Task: estimate the r²SCAN result for orthorhombic Al4Ge3O12 (space group I222).
Answer: net magnetization 0.00 Bohr magnetons per atom

Task: estimate the HSE06+D3 result for trigonal Al2GeS4 (space group P31m).
Answer: computed energy band gap 1.83 eV

Q: What does r²SCAN+rVV10 give for Cu2ThI6 (space group C2/m)?
A: The mean atomic volume is 37.5 A^3/atom.

Q: What does HSE06, as a correction to r²SCAN give for a (112)-oriented surface of orthorhombic yttrium tungsten oxide (Y2WO6) (space group P212121) (remark: from the mean of two faces 0.5 eV apart; about 0.4 eV less on a face of like energy)?
A: The EA (HSE06) is 2.97 eV and the ionization energy I from DFT-HSE06 is 8.07 eV.

Task: estimate the r²SCAN+U result for monoclinic yttrium copper tantalum oxide (Y7Cu16TaO32) (space group P2).
Answer: crystallographic density Dx 6.45 g cm⁻³, E_compound − E_competing phases 30 meV atom⁻¹ and density of states at the Fermi level 0.14 per eV per atom

Task: estimate the r²SCAN result for rhombohedral Ti8C2N3 (space group R-3m).
Answer: mean atomic volume 11.8 A^3/atom

Task: estimate the r²SCAN result for the monoclinic NaCaBiMoO6(101) surface (space group P21).
Answer: surface energy per unit area 0.55 J m⁻²

Task: estimate the r²SCAN+rVV10 result for La4Si2PO8Cl (space group Pnma).
Answer: E_form -3.31 eV/atom

Task: estimate the r²SCAN result for monoclinic ordered Na0.25Li0.75MgSbO4 (space group C2).
Answer: bulk modulus B 103 GPa

Q: What does r²SCAN give for cubic silver tantalum oxide (Ag3Ta4O12) (space group Im-3)?
A: The E_form is -2.32 eV/atom.

Task: estimate the r²SCAN result for hexagonal manganese gallium carbide (Mn2Ga2C) (space group P63/mmc) (remark: the magnetic order is undecided).
Answer: largest atomic magnetic moment 2.35 μB, saturation magnetization 0.85 T, abs(P(EF)) 20 % and energy of the lowest non-ferromagnetic order relative to the ferromagnetic state 2 meV per magnetic atom

Task: estimate the r²SCAN result for tetragonal cadmium beryllium sulfide (Cd3BeS4) (space group I-42m).
Answer: shear modulus μ 25 GPa and Young's modulus E 66 GPa

Task: estimate the r²SCAN result for cubic Pd3In7 intermetallic (space group Im-3m).
Answer: shear modulus μ 43 GPa and Young's modulus E 111 GPa

Task: estimate the GGA-PBEsol result for hexagonal manganese indium nitride (Mn2InN) (space group P63/mmc).
Answer: E_form -0.20 eV/atom

Q: What does r²SCAN give for the (103) surface of Ca7Sc2O10 (space group P-1)?
A: The valence band maximum below the vacuum level is 4.49 eV.

Q: What does HSE give for monoclinic LiMgZn2GaO5 (space group P21)?
A: The computed energy band gap is 3.94 eV.

Q: What does r²SCAN give for rhombohedral Fe6Rh7Ga intermetallic (space group R-3)?
A: The crystallographic density Dx is 9.95 g cm⁻³, the E_compound − E_competing phases is 7 meV atom⁻¹, the cohesive energy is 5.24 eV/atom and the density of states at the Fermi level is 0.78 per eV per atom.

Q: What does r²SCAN give for the (110) surface of Heusler Ru2TiAl (space group Fm-3m)?
A: The surface energy per unit area is 2.45 J m⁻².

Task: estimate the r²SCAN+rVV10 result for a (001)-oriented surface of tetragonal cesium magnesium fluoride (Cs4Mg3F10) (space group I4/mmm).
Answer: surface energy per unit area 0.19 J m⁻²

Q: What does r²SCAN+rVV10 give for monoclinic AcSiSe3 (space group P21/c)?
A: The net magnetization is 0.00 Bohr magnetons per atom.

Q: What does r²SCAN give for the (210) surface of AgGaO2 (space group Pna21) (remark: may be polar)?
A: The surface energy per unit area is 1.03 J m⁻².

Q: What does HSE give for trigonal Al(NH3)PO4 (space group P3)?
A: The computed energy band gap is 7.02 eV.

Task: estimate the r²SCAN result for a (101)-oriented surface of orthorhombic strontium tin oxide (Sr2SnO4) (space group Pbam).
Answer: surface energy per unit area 0.81 J m⁻²

Q: What does r²SCAN give for triclinic Al2Hf12Ge26O74(AsO6)(AsO4) (space group P1)?
A: The mean atomic volume is 13.7 A^3/atom.